Simulation summary

- In₂SeS (P6₃mc), freestanding sheet, layer number N = 1: PBEsol+D3(BJ) (remark: doubtful) ionization energy 6.26 eV